Calculated properties

hexagonal ScZrIn (No. 194), (10-10) slab, 13.0-Å-thick slab / vdW-DF2 / WF: 3.87 eV
Hf3Nb3CoSb2 (P-62m) / PBEsol+DMFT / largest long-lived d-shell local moment in the paramagnetic state: 0.084 Bohr magnetons / max. instantaneous d moment: 1.749 Bohr magnetons / quasiparticle mass enhancement: 1.112
rhombohedral Pt3AuSb8 (No. 148), Si_Sb (next to 1 Au, 2 Pt and 1 Sb), sublattice concentration 1/16 / OFR2 / electronic DOS in a window of about ±0.4 eV centered on the Fermi energy: 0.255 states/eV per atom
LaPt2ZnSi (P4/nmm) / r2SCAN / unit cell dimension a: 4.239 Å / c: 10.47 Å / ρ_calc: 10.99 g/cm3 / ⟨dNN⟩: 2.621 Å / minimum interatomic distance: 2.416 Å
triclinic Sn3InGe11C3 (No. 1), dopants far apart / r2SCAN / closest separation of the In atom pair: 4.272 Å
tetragonal ordered In0.6Ga0.4As0.4Sb0.6 (No. 119), (100) slab, 4.4-Å-thick slab / SOGGA (remark: doubtful: it includes the strain energy of another functional's geometry) / surface energy σ: 0.44 J/m2
trigonal ordered Mg0.25Hg0.25Zn0.5Te (No. 156) / HSE06 / calculated widest DOS gap near the Fermi level EF: 1.318 eV / calculated gap between the highest occupied and lowest unoccupied levels: 1.318 eV
monoclinic NbW4 (No. 12) / optB88-vdW / electronic DOS in a window of about ±0.2 eV centered on the Fermi energy: 0.416 states/eV per atom
L12 PdCu3 (Pm-3m), (311) surface, 4.4 Å film / HISS / calculated band gap: 0.00 eV [experimental value: bulk PdCu3 (Fm-3m): band gap 0 eV (a metal, no gap)]
orthorhombic ordered Ba0.5Sr1.5ZrS2Te2 (No. 38) / r2SCAN (remark: doubtful: the gap is so narrow that the bands may be inverted) / hole effective mass (harmonic mean over directions): 0.333 m_e
trigonal MgRh3In2 (No. 164), (10-10) slab, 7.7-Å-thick slab / HISS (remark: doubtful: it includes the strain energy of another functional's geometry) / surface energy σ: 2.03 J/m2
hexagonal WSi2 (P6222), Mo substituting for Si, 1 in 18 / PBEsol / energy of substitution: 2.49 eV
TiIrO4, (110) film, about 9 Å thick ({100} on the underlying tetragonal axes), with Se for the outermost O / r2SCAN / calculated band gap: 0.00 eV
Mn2CoAl (P4mm), (110) surface, 4.0 Å film / PBEsol+SOC / electronic DOS in a window of about ±0.2 eV centered on the Fermi energy: 0.973 states/eV per atom / maximum site-projected spin moment: 3.469 Bohr magnetons / largest orbital moment magnitude on any atom: 0.061 Bohr magnetons
Ag2In (P-62m) / r2SCAN+SOC (remark: doubtful: the k-mesh, or the interpolation on it, may be too coarse) / electronic DOS in a window of about ±0.4 eV centered on the Fermi energy: 0.285 states/eV per atom
Cd4SSe3 (C2/m), (010) surface, 3.9 Å film / r2SCAN+SOC / CBM depth below vacuum: 4.15 eV
monoclinic Sn8Ge4PbSi3 (No. 6) / PET-OMat-S (machine-learned potential) / arithmetic mean of the Voigt and Reuss shear moduli: 24.20 GPa / E_VRH: 61.19 GPa / highest zone-center phonon frequency of the computed cell: 364.8 cm⁻¹ / ΔE_mix vs. R-3m Sn2GeSi and R-3m Sn2GePb: -6.844 meV per atom / Poisson's ratio (Voigt–Reuss–Hill average): 0.264 / speed of sound (longitudinal, polycrystalline): 3.800 km/s
monoclinic ordered Ir2Si0.75Ge0.25 (No. 6) / r2SCAN / atomic volume: 13.7 Å3/atom
Mg3Ir2PdIn3 (P-62m), (10-10) surface, 13.3 Å film / r2SCAN / ⟨dNN⟩: 2.707 Å / slab thickness d between the centres of the outermost atoms: 11.69 Å / minimum interatomic distance: 2.636 Å
Ni3Sn2Sb (Cmcm), (100) surface, 11.8 Å film / LDA / WF: 4.73 eV
cubic ruthenium diselenide, (001) slab, 6.0-Å-thick slab / PET-MAD-S 1.6 (machine-learned potential) / surface energy σ: 1.06 J/m2
orthorhombic Y2Pt (No. 62), Ag_Pt, sublattice concentration 1/8 / MACE-MPA-0 (machine-learned potential) / energy of substitution: 2.19 eV
tetragonal CuAuLi8 (No. 88) / PBEsol / calculated band gap: 0.00 eV
monoclinic RbSnCl2I (No. 11), (001) slab, 8.2-Å-thick slab / r2SCAN+D3(BJ)-ATM / surface energy σ: 0.13 J/m2
rhombohedral Ta2NbP3 (No. 155), (10-10) slab, 6.6-Å-thick slab / r2SCAN / WF: 4.33 eV
tetragonal CaGa2Al2 (No. 129) / WC / calculated band gap: 0.00 eV
rhombohedral KNa2Ag3P2 (No. 166) / LDA / calculated widest DOS gap near the Fermi level EF: 0.505 eV / calculated gap between the highest occupied and lowest unoccupied levels: 0.505 eV
hexagonal Mg3YZn3 (No. 176), (0001) slab, 11.4-Å-thick slab / N12-SX / WF: 3.66 eV
tetragonal ordered Mg0.5Zn0.5SiP2 (No. 82), Ga_Zn, sublattice concentration 1/5 / r2SCAN+rVV10 / calculated widest DOS gap near the Fermi level EF: 1.470 eV / calculated gap between the highest occupied and lowest unoccupied levels: 0.000 eV
MgZrNi (P-62m) / AM05 / calculated band gap: 0.00 eV
monoclinic NaGaAs (No. 12), (001) slab, 14.2-Å-thick slab / HSE06 / calculated band gap: 0.91 eV
orthorhombic IrCuZn6 (No. 25) / r2SCAN / electronic DOS in a window of about ±0.4 eV centered on the Fermi energy: 0.282 states/eV per atom